| compound | symmetry | system | functional | peak figure of merit with electrons at 600 K for the lattice scaled from 300 K |
|---|---|---|---|---|
| K₂AgP | #63 | - | derived from AMSET without the carriers' screening of phonons (r2SCAN's bands fitted to HSE06's, with spin-orbit coupling), and from the phonons' Boltzmann equation (r2SCAN) | 0.239 |
| Ga₂Te₂Se | #9 | temperature: 600, bands: hse06, carriers: electrons, doping: 19 | derived from AMSET without the carriers' screening of phonons (r2SCAN's bands fitted to HSE06's, with spin-orbit coupling), and from the phonons' Boltzmann equation (r2SCAN+rVV10) | 0.471 |
| LiGaTeS | I212121 | - | derived from AMSET without the carriers' screening of phonons (r2SCAN's bands fitted to HSE06's, with spin-orbit coupling), and from the phonons' Boltzmann equation (r2SCAN+rVV10) | 0.206 |
| Ca3Al2P4 | C2/c | - | derived from AMSET without the carriers' screening of phonons (r2SCAN's bands fitted to HSE06's, with spin-orbit coupling), and from the phonons' Boltzmann equation (r2SCAN+rVV10) | 0.177 |
| Y₃GaS₆ | #146 | - | derived from AMSET without the carriers' screening of phonons (r2SCAN's bands fitted to HSE06's, with spin-orbit coupling), and from the phonons' Boltzmann equation (r2SCAN) | 0.365 |
| BeZnSi₂P₄ | #82 | - | derived from AMSET without the carriers' screening of phonons (r2SCAN's bands fitted to HSE06's, with spin-orbit coupling), and from the phonons' Boltzmann equation (r2SCAN) | 0.156 |
| Sc₃InS₆ | #146 | - | derived from AMSET without the carriers' screening of phonons (r2SCAN's bands fitted to HSE06's, with spin-orbit coupling), and from the phonons' Boltzmann equation (r2SCAN) | 0.305 |
| ReTeSe | #216 | - | derived from AMSET without the carriers' screening of phonons (r2SCAN's bands fitted to HSE06's, with spin-orbit coupling), and from the phonons' Boltzmann equation (r2SCAN+rVV10) | 0.373 |
| YScSe₃ | #63 | - | derived from AMSET without the carriers' screening of phonons (r2SCAN's bands fitted to HSE06's, with spin-orbit coupling), and from the phonons' Boltzmann equation (r2SCAN+rVV10) | 0.21 |
| BaYCuS₃ | #63 | - | derived from AMSET without the carriers' screening of phonons (r2SCAN's bands fitted to HSE06's, with spin-orbit coupling), and from the phonons' Boltzmann equation (r2SCAN) | 0.153 |
| ordered Mg₀.₄Cd₀.₂Zn₀.₄S | #119 | - | derived from AMSET without the carriers' screening of phonons (r2SCAN's bands fitted to HSE06's, with spin-orbit coupling), and from the phonons' Boltzmann equation (r2SCAN+rVV10) | 0.041 |
| ordered BeGe₀.₅Si₀.₅P₂ | #82 | - | derived from AMSET without the carriers' screening of phonons (r2SCAN's bands fitted to HSE06's, with spin-orbit coupling), and from the phonons' Boltzmann equation (r2SCAN) | 0.0361 |
| CaCu2O4 | I41/a | - | derived from AMSET without the carriers' screening of phonons (r2SCAN's bands fitted to HSE06's, with spin-orbit coupling), and from the phonons' Boltzmann equation (r2SCAN+U) | 0.058 |
| zinc-blende GaP | - | - | derived from AMSET without the carriers' screening of phonons (r2SCAN's bands fitted to HSE06's, with spin-orbit coupling), and from the phonons' Boltzmann equation (r2SCAN) | 0.069 |
| FeAsTe | P21/c | - | derived from AMSET without the carriers' screening of phonons (r2SCAN's bands fitted to HSE06's, with spin-orbit coupling), and from the phonons' Boltzmann equation (r2SCAN+rVV10) | 0.425 |
| YCuS2 | Pnma | - | derived from AMSET without the carriers' screening of phonons (r2SCAN's bands fitted to HSE06's, with spin-orbit coupling), and from the phonons' Boltzmann equation (r2SCAN) | 0.556 |
| Li₅InS₄ | #59 | - | derived from AMSET without the carriers' screening of phonons (r2SCAN's bands fitted to HSE06's, with spin-orbit coupling), and from the phonons' Boltzmann equation (r2SCAN+rVV10) | 0.063 |
| BaP2 | P21/c | - | derived from AMSET without the carriers' screening of phonons (r2SCAN's bands fitted to HSE06's, with spin-orbit coupling), and from the phonons' Boltzmann equation (r2SCAN+rVV10) | 0.458 |
| Ag₂CdSiS₄ | #7 | temperature: 300 | derived from AMSET without the carriers' screening of phonons (r2SCAN's bands fitted to HSE06's, with spin-orbit coupling), and from the phonons' Boltzmann equation (r2SCAN) | 0.52 |
| BaIn2Te4 | Cccm | - | derived from AMSET without the carriers' screening of phonons (r2SCAN's bands fitted to HSE06's, with spin-orbit coupling), and from the phonons' Boltzmann equation (r2SCAN+rVV10) | 0.326 |
| Na₂AgP | #63 | - | derived from AMSET without the carriers' screening of phonons (r2SCAN's bands fitted to HSE06's, with spin-orbit coupling), and from the phonons' Boltzmann equation (r2SCAN) | 0.54 |
| Ba5In4Te4S7 | Imm2 | - | derived from AMSET without the carriers' screening of phonons (r2SCAN's bands fitted to HSE06's, with spin-orbit coupling), and from the phonons' Boltzmann equation (r2SCAN) | 0.194 |
| InSb₃Se₆ | #11 | - | derived from AMSET without the carriers' screening of phonons (r2SCAN's bands fitted to HSE06's, with spin-orbit coupling), and from the phonons' Boltzmann equation (r2SCAN+rVV10) | 0.415 |
| BaCu₂O₂ | #141 | - | derived from AMSET without the carriers' screening of phonons (r2SCAN's bands fitted to HSE06's, with spin-orbit coupling), and from the phonons' Boltzmann equation (r2SCAN+U) | 0.102 |
| BeTe | #216 | temperature: 300 | derived from AMSET without the carriers' screening of phonons (r2SCAN's bands fitted to HSE06's, with spin-orbit coupling), and from the phonons' Boltzmann equation (r2SCAN+rVV10) | 0.0468 |
| Rb₂Zn₃SiAs₄ | #21 | - | derived from AMSET without the carriers' screening of phonons (r2SCAN's bands fitted to HSE06's, with spin-orbit coupling), and from the phonons' Boltzmann equation (r2SCAN+rVV10) | 0.372 |
| hexagonal GaTe | - | - | derived from AMSET without the carriers' screening of phonons (r2SCAN's bands fitted to HSE06's, with spin-orbit coupling), and from the phonons' Boltzmann equation (r2SCAN+rVV10) | 0.261 |